Simulation summary

Q: What does DFT-PBEsol give for Cs<sub>2</sub>YAsSe [P-6m2] (+2.4% uniaxial strain along [11-20])?
A: The volume is 42.5 Å³ per atom.